Calculated properties

When a Ga atom (with a share of the trapped electrons; neighbours O at 1.84, 1.91 and 1.95 Å; nearest metal Ga at 2.46 Å; 3.04 Å from the defect) at interstitial H (charge -1; as a hydroxyl; nearest metals Zn at 2.6 Å, In at 2.6 Å, In at 2.7 Å, Ga at 3.0 Å and In at 3.4 Å) in a-InGaZnO<sub>4</sub> (cooling rate 270 K/ps) is calculated with HSE06 ΔSCF on r2SCAN geometries (remark: not checked against measurements; a learned potential made the glass; metals trap two of the electrons, and in HSE06 such forms are almost never as stable as charge +1; without the cell's charged background, about 0.2 eV higher per unit of positive charge), the ΔBE(Ga 2p) relative to the Ga mean in the defect-free film is -0.28 eV.
We ran ωB97M-V//PBE0-D3(BJ) on the gas-phase reaction [La(iBu)3]2 → 2 La(iBu)3 (remark: not checked against measurements) and found that its enthalpy change of dissociation at 298 K is 180.3 kJ/mol, its Gibbs energy change on reaction at 298 K and 1 bar is 120 kJ/mol, its Gibbs energy change on reaction at 500 K and 1 bar is 78 kJ/mol and its Gibbs energy change on reaction at 700 K and 1 bar is 37 kJ/mol.
When an O atom (bonded to 3 In and 1 Zn at 2.01 to 2.38 Å) in amorphous In-Ga-Zn oxide (In:Ga:Zn = 5:1:6) (defect-free, quenched sample 1) is calculated with r²SCAN (remark: such values missed their lab check; a learned potential made the glass), the ¹⁷O quadrupolar coupling constant C_Q is 4.09 MHz and the η (EFG) is 0.29.
When BuOH adsorbed on amorphous SiO2 with 4.1 OH per nm² (coverage 0.69 per nm², intact) is calculated with ωB97M-V//r2SCAN+rVV10 (remark: the same calculation in r2SCAN+rVV10 missed its lab check; one small patch, and a learned potential made the glass; the surface is metastable, as it has a lower form), the adsorption energy, defined as E(adsorbate/surface) − E(surface) − E(free adsorbate) is -1.17 eV.
We ran r2SCAN+rVV10 on a vacuum-separated HfO<sub>2</sub> (110) slab containing 8 cation planes and constructed from the cubic structure (space group Fm-3m) (surface loading of 2 H<sub>2</sub>O for every 36 Å² of each face) (remark: not checked against measurements; the film left that phase as it relaxed, and what it became depends on the search; sensitive to the arrangement of H; the k-mesh can miss a band edge) and found that its ionisation potential averaged over the two faces is 5.81 eV, its electron affinity E<sub>vac</sub> − E<sub>C</sub> (avg. of both sides) is 0.91 eV and its calculated bandgap (counting any surface states) is 4.9 eV.
When tetragonal (P42/nmc) HfO2 with Al on 12.5% of the cation sites, Ce on 6.25% of the cation sites and compensating vacancies on 3.12% of the O sites (stress-free, one quasi-random Hf26Al4Ce2O62 cell) is calculated with r²SCAN (remark: not checked against measurements; the tetragonal cell is distorted, and is tetragonal only on average), the shortest pseudocubic lattice parameter is 5.064 Å, the intermediate pseudocubic lattice parameter is 5.076 Å and the max(a<sub>pc</sub>, b<sub>pc</sub>, c<sub>pc</sub>) is 5.215 Å.
We ran r2SCAN+rVV10 on the etch step *ReF5 + *F → ReF6(g) (the Re is an adatom, and takes F from the terrace) on Re(0001) with 1.0×10¹⁴ cm⁻² F adsorbed on the terrace (surface area of 1.05 nm² per cell) and found that its Bader charge of the reacting F atom at the transition state is -0.67 e.
When the gas-phase ligand exchange MoH2Cp2 + SiH2Cl2 → MoHCp2Cl + SiH3Cl is calculated with ωB97X-D3(BJ), the entropy of reaction at 298 K and 1 bar is -2.0 J/(mol K) and the ΔZPE of reaction is 0.5 kJ/mol.
When a Cu dopant on a Be site adjacent to a Be vacancy in bromellite (beryllium monoxide) (in the most stable geometry along its diffusion pathway) is calculated with r²SCAN (remark: a rival form or path lies close; not checked against measurements), the charge-state -2 relaxation volume, Fermi level pinned to the valence band edge is 12.8 Å3 and the relaxation volume ΔV<sub>rel</sub> of the -2 charge state, Fermi energy at the conduction band edge is -3.0 Å3.
When the reaction Si-OH + H2 → Si-H + H2O of one molecule with one Si-OH bond in SiO<sub>2</sub> (amorphous, Si:OH = 6:1, model formula Si<sub>36</sub>O<sub>75</sub>H<sub>6</sub>) (reaction at Si in 4-fold O coordination, cleaving a representative 1.62 Å bond to O that links 1 H and 1 Si at an angle of 124°) is calculated with transition-state theory on r2SCAN+rVV10 (remark: not checked against measurements; the glass is a bond-switching model; no tunnelling or back reaction), the log10(A/s⁻¹) at 25 °C (ZPE term included in A) is 11.7, the log10 rate coefficient (s⁻¹, molecule already at the bond, 400 °C) is -5.1, the base-10 logarithm of the per-bond reaction rate in s⁻¹ under equilibrium with the gas phase (p = 1 bar, T = 400 °C) is -10.8, the log10(A/s⁻¹) at 400 °C (ZPE term included in A) is 11.5, the log10 rate coefficient (s⁻¹, molecule already at the bond, 900 °C) is 1.8 and the base-10 logarithm of the per-bond reaction rate in s⁻¹ under equilibrium with the gas phase (p = 1 bar, T = 900 °C) is -3.4.
We ran ωB97X-D3(BJ) on the gas-phase ligand-exchange reaction RuCl4 + AlH3 → RuHCl3 + AlH2Cl (remark: a ground state's spin is unsure) and found that its distance between the newly bonded Ru and H atoms in the first product is 1.52 Å, its Ru-H Mayer BO (bond formed, product 1) is 0.95 and its Hirshfeld charge q(Ru) in the first product is 0.44 e.
When ZnO (space group P63mc) doped with 1.2×10²¹ cm⁻³ Sc (2.78% of the Zn sublattice) (periodic dopants in the neutral charge state, lattice vectors of the r2SCAN-relaxed undoped host, spin-orbit effects omitted) is calculated with TASK on r2SCAN geometries (remark: the same calculation in HSE06 missed its lab check), the calculated change in E<sub>g</sub> on adding as many electrons to the undoped host in jellium is -0.068 eV, the blue shift of the absorption edge of the undoped host at the same electron concentration in jellium is 1.225 eV, the optical mass of the pristine host at the same free-electron density with compensating jellium is 0.458 m₀ and the bare plasma frequency ω<sub>p</sub> of the dopant-free host with equally many electrons in jellium is 1.88 eV.
We ran r2SCAN+rVV10//rev-vdW-DF2 on the elementary step CH<sub>3</sub>C(O)O* + O* → CH<sub>2</sub>C(O)O* + OH* on Cu(111) (remark: the same calculation in rev-vdW-DF2 missed its lab check; no saddle was found on the path) and found that its forward barrier on the proposed reaction coordinate, measured from the reactants adsorbed apart from each other is 1.03 eV.
We ran r2SCAN ΔSCF on r2SCAN+rVV10 geometries on a C atom (bonded to 2 H and C, and to 3 Mo of the surface) of intact adsorbed (2,4-dimethylpentadienyl)(ethylcyclopentadienyl)ruthenium on bare Mo(110) (coverage 0.89 per nm²) (remark: its lab check passed, but had no case like this; partly dissociated, with a bond stretched by over 18%) and found that its C 1s core-level binding energy relative to E<sub>F</sub> (calibrated against one experimental peak) is 284.37 eV.
We ran r2SCAN on r2SCAN+rVV10 geometries on an F atom (in F5Mo; bonded to Mo, and to Ru of the surface; F-Mo 2.11 Å, F-surface Ru 2.16 Å; one of 2 alike) of the adsorbed product of the step MoF6 → MoF5* + F* on bare Ru(0001) (coverage 0.99 per nm²) (remark: the product may have lower forms) and found that its Bader atomic charge q(F) in the electronic ground state is -0.67 e, its net Bader charge of the core-ionized fluorine atom, core-hole charge included is -0.03 e and its Bader electron gain ΔN of the adsorbate in response to core ionization (overestimates the transferred charge) is 0.58.
We ran RPBE on rescaled r2SCAN geometries on interstitial O in CoSi (cobalt monosilicide) [No. 198] (energetically preferred site, O with 2 Si and 2 Co neighbors, referenced to O<sub>2</sub> gas) (remark: not checked against measurements) and found that its solution energy without ZPE correction is 1.50 eV and its solution energy including r2SCAN zero-point energy is 1.57 eV.